Simulation summary

Si(100)-(2×1):H with one H per dimer atom, etch step (*Si)2(*SiH)SnF + HF(g) → (*Si)(*SiH)SnF2 + *SiH (HF breaking the Sn-Si back bond; Sn in place of the reacting Si atom), lateral cell size: 1.18 nm² by r2SCAN+rVV10 (remark: not checked against measurements) → adsorption energy before reaction (negative if bound) -0.64 eV, reaction energy (from the separated reactants to the product) -0.11 eV
amorphous SiO2 surface with a coverage of 4.1 OH/nm², etch step (*O)3SiCl + Cl2(g) → (*O)2SiCl2 + *OCl (Cl2 breaking the Si-O back bond), initial coordination shell of the reacting Si: 3 O at 1.61, 1.63 and 1.64 Å plus 1 Cl at 2.01 Å, scissile bond 1.64 Å, supercell area 1.45 nm² by RPBE//r2SCAN+rVV10 (remark: not checked against measurements; one patch of a glass that a learned potential made; one site of one small amorphous model; the surface is metastable, as it has a lower form) → adsorption energy before reaction (negative if bound) 0.06 eV, reaction energy (from the separated reactants to the product) 0.50 eV, reaction energy (from the separated reactants to the product, at the best site found) 0.04 eV
otherwise H-covered 4H-SiC(0001), reaction SiH2(g) + CH3* → CH2(SiH3)* (insertion in a surface bond) at a surface Si atom, H adsorbed on a neighbouring Si atom, 0.98 nm² slab cell by HSE06-D3(BJ)//r2SCAN+rVV10 (remark: not checked against measurements; a structure isn't fully relaxed) → adsorption energy before reaction (negative if bound) -0.43 eV, reaction energy (from the separated reactants to the product) -2.56 eV
clean Si(001)-(2×1) with a top layer of Ge, reaction SiH3CH3(g) → SiH2CH3* + H* (dissociative adsorption) at the two atoms of one dimer (bare Ge and bare Ge), 2.36 nm² simulation cell by r2SCAN+rVV10 (remark: not checked against measurements) → adsorption energy before reaction (negative if bound) -0.52 eV, reaction energy (from the separated reactants to the product) -1.68 eV
β-Si3N4(10-10) with 4.5 NH2 and 4.5 NH per nm², reaction NH2* + aniline → NHPh* + NH3 (surface group's replacement), 1.32 nm² cell by HSE06-D3(BJ)//r2SCAN+rVV10 with a ωB97M-V cluster correction (remark: not checked against measurements) → adsorption energy before reaction (negative if bound) -0.94 eV, reaction energy (from the separated reactants to the separated products) -0.13 eV, reaction energy (from the separated reactants to the adsorbed products, before desorption) -0.49 eV, desorption energy of the gaseous product 0.36 eV
hydroxylated monoclinic-phase HfO2 (-111), OH site density 2.3 per nm² terminal plus 2.3 per nm² bridging, reaction O-H* + Si2Cl6 → O-Si(SiCl3)Cl2* + HCl (first ligand exchange; SiCl3 = trichlorosilyl), 1.31 nm² simulation cell by RPBE//r2SCAN+rVV10 (remark: not checked against measurements) → adsorption energy before reaction (negative if bound) 0.55 eV, reaction energy (from the separated reactants to the separated products) -0.02 eV, reaction energy (from the separated reactants to the adsorbed products, before desorption) -0.05 eV, desorption energy of the gaseous product 0.03 eV
otherwise H-terminated Ge(001)-(2×1), reaction PH2C(CH3)3(g) → PHC(CH3)3* + H* (dissociative adsorption) at the two atoms of one dimer (bare Ge and bare Ge), 2.56 nm² simulation cell by rev-vdW-DF2//r2SCAN+rVV10 (remark: not checked against measurements) → adsorption energy before reaction (negative if bound) -1.27 eV, reaction energy (from the separated reactants to the product) -1.51 eV